DFT results

monoclinic HfO2 (P21/c), S on O's site, on the O site with 3 Hf neighbours at a mean 2.08 Å, net spin 0 μB at charge +6 and 1 μB at charge +5, in a metastable form at charge +5; HSE06 (remark: it has rearranged away from the named sites; the same atoms are lower as another defect; one charge is never the lowest (negative U); an unsure charge correction; the carrier changes its orbital on the way; the host also self-traps holes; such barriers missed their lab check, and real ones can be far lower); ΔEb for hole capture, q = +5 (classical, from potential energy curves along the configuration coordinate) 0.00 eV; Marcus barrier for valence-band hole capture by the +5 charge state 0.06 eV
β-Si3N4 (P63/m), interstitial Rh, net spin 1 μB at charge +2 and 2 μB at charge +1; HSE06 (remark: such barriers missed their lab check, and real ones can be far lower); ΔEb for hole capture, q = +1 (classical, from potential energy curves along the configuration coordinate) 0.03 eV; Marcus barrier for valence-band hole capture by the +1 charge state 0.04 eV